Calculated properties

Calculations on PbGeSi [P-3m1] (+1.2% biaxial strain in the (0001) plane) with HSE06 yield a volume of 27.2 Å3/atom.
With r2SCAN, we obtain for VCo₃B₂ [P6/mmm] a ρ of 7.415 g/cc, an average nearest-neighbor distance ⟨dNN⟩ of 2.109 Å, a lattice parameter a of 4.736 Å, a unit cell dimension c of 2.875 Å and an average distance from the V site to its 20 nearest neighbors of 2.770 Å.
With LDA, we obtain for V₂MnPd₉ [P4/mmm] (remark: doubtful: it includes the strain energy of another functional's geometry) a formation energy from the elements of -0.18 eV/atom.
Calculations on Ba2IrZnO6 [Fm-3m] with r2SCAN yield a maximum spin magnetic moment on a single atom of 1.547 Bohr magnetons.
Calculations on Mg₄TiAg₅ [P4/mmm] with LAK yield a N(E) within ~0.2 eV of EF of 0.405 states/eV per atom, a degree of spin polarisation around EF of 10.04 % and a maximum spin magnetic moment on a single atom of 0.878 Bohr magnetons.
Calculations on VSnS₃Se [Pm] with PBEsol+DMFT yield a largest long-lived d-shell local moment in the paramagnetic state of 0.848 Bohr magnetons, a highest instantaneous on-site magnetic moment of the d electrons of 1.918 Bohr magnetons and a quasiparticle mass enhancement of 1.718.
With SCAN+rVV10, we obtain for YTiF₆ [Fm3̄m] a computed band gap of 0.00 eV.
Calculations on LiRuSi₂O₆ [R3] with vdW-DF2 yield a magnetization M of 0.10 μ_B/atom.
Calculations on C₁₂H₄F₄Cl₂O₂ [P1̄] with r2SCAN yield a computed minimum direct band gap of 1.543 eV.
With r2SCAN, we obtain for BaCaMnO₄ [I4mm] (+1% [001] uniaxial strain) a volume of 13.3 Å3/atom.
Calculations on 1T-WSe₂ with LDA yield a N(E) within ~0.2 eV of EF of 0.434 states/eV per atom and a mean Fermi velocity ⟨vF⟩ of 3.975 10⁵ m/s.
Calculations on TiVFeCo [F4̄3m] (ε_biax = +1.6% in the (001) plane) with PBEsol yield a volume of 12.3 Å3/atom.